First-principles data

gaseous RhF3⁺, doublet, cation of: rhodium trifluoride
functional: r²SCAN-D4//ωB97X-D3(BJ)
remark: a ground state's spin is unsure
electronic energy difference E(quartet) − E(doublet): -0.16 eV

gaseous IrF(CO)⁺, doublet, cation of: carbonylfluoroiridium
functional: B2GP-PLYP-D3(BJ)//ωB97X-D3(BJ)
electronic energy difference E(quartet) − E(doublet): 0.26 eV

gaseous Rh(hfac)⁻, doublet, anion of: (hexafluoroacetylacetonato)rhodium
functional: B2GP-PLYP-D3(BJ)//ωB97X-D3(BJ)
electronic energy difference E(quartet) − E(doublet): 0.29 eV